Computed values

| Formula | Space group | Method | Remark | ΔHf [eV per atom] |
|---|---|---|---|---|
| Ti4Pt4PbSi3 | #121 | HSE06 | doubtful: it includes the strain energy of another functional's geometry | -0.98 |
| LuScV2O8 | #82 | PBEsol | - | -2.97 |
| GaGe2Sb | #122 | r2SCAN+D3(BJ)-ATM+SOC | doubtful: it includes the strain energy of another functional's geometry | 0.01 |
| LiGaH | R-3m | HSE06 | doubtful: it includes the strain energy of another functional's geometry | -0.23 |
| LiAgGa2S4 | #121 | PET-MAD-S 1.6 (machine-learned potential) | - | -0.92 |
| MgZnCdSe2Te | #8 | SCAN+rVV10 | doubtful: it includes the strain energy of another functional's geometry | -0.77 |
| Pt3Ag | #123 | SevenNet-l3i5 (machine-learned potential) | - | 0.00 |
| Zr4MoPd | #123 | HSE06 | doubtful: it includes the strain energy of another functional's geometry | -0.21 |
| Ba2Y2O5 | #46 | r2SCAN+D3(BJ)-ATM | - | -3.40 |
| Au2ZnSiS4 | #82 | SCAN | doubtful: it includes the strain energy of another functional's geometry | -0.43 |
| BaPd2Au4 | #139 | r2SCAN+SOC | - | -0.42 |
| NaPd3B | #191 | r2SCAN+SOC | - | -0.34 |
| Hf2ScCu3Al6 | #12 | HSE06 | - | -0.39 |
| Au2P2Se3S | #8 | MS-B86bl | doubtful: it includes the strain energy of another functional's geometry | 0.04 |
| YHf2Rh3 | #123 | r2SCAN | - | -0.92 |
| Zr2Ni2GaSb | #122 | r2SCAN | - | -0.80 |
| CaVO3 | #167 | r2SCAN | - | -3.00 |
| LaPdSi | #187 | r2SCAN+SOC | - | -0.97 |
| Ga5P3AsSb | #160 | PBEsol | - | -0.28 |
| Hf2PdAu3 | P4mm | LDA | doubtful: it includes the strain energy of another functional's geometry | -0.75 |
| SrBiAsO6 | P312 | HSE06 | doubtful: it includes the strain energy of another functional's geometry | -1.54 |
| GaAlB2P4 | #6 | HSE06 | - | -0.25 |
| Cu3GeN | #221 | TM | - | 0.39 |
| Zr3PtCu2Zn3 | #189 | r2SCAN | doubtful: it relaxed to a cell whose proportions differ from the given one's by over 8% | -0.45 |